Calculated properties

PdRhNiZr [Pmmm, No. 47]
functional: DFT-r2SCAN
unscreened Drude plasma frequency ħω_p: 4.27 eV
minimum unscreened ħω_p over polarizations: 4.01 eV
energy of the lowest-lying plasmon: 9.24 eV
solar absorptance of an opaque sample: 44 %
visible light transmission (VLT) through a 10 nm film: 9 %
energy width ΔE of the hyperbolic window: 0.00 eV

Nb2Ta5 [I4/mmm, No. 139]
functional: DFT-r2SCAN
unscreened Drude plasma frequency ħω_p: 7.97 eV
minimum unscreened ħω_p over polarizations: 7.36 eV
energy of the lowest-lying plasmon: 22.39 eV
−Re(ε)/Im(ε) at a wavelength of 633 nm: 0.42
solar absorptance of an opaque sample: 31 %
visible light transmission (VLT) through a 10 nm film: 38 %

Rh5NbHf6 [Immm, No. 71]
functional: DFT-r2SCAN
unscreened Drude plasma frequency ħω_p: 3.82 eV
minimum unscreened ħω_p over polarizations: 3.33 eV
energy of the lowest-lying plasmon: 12.72 eV
−Re(ε)/Im(ε) at a wavelength of 633 nm: 0.21
solar absorptance of an opaque sample: 39 %
visible light transmission (VLT) through a 10 nm film: 25 %

Ga6PdCa [P4/mmm, No. 123]
functional: DFT-r2SCAN
unscreened Drude plasma frequency ħω_p: 6.02 eV
minimum unscreened ħω_p over polarizations: 4.25 eV
energy of the lowest-lying plasmon: 13.99 eV
−Re(ε)/Im(ε) at a wavelength of 633 nm: 0.15
solar absorptance of an opaque sample: 34 %
visible light transmission (VLT) through a 10 nm film: 19 %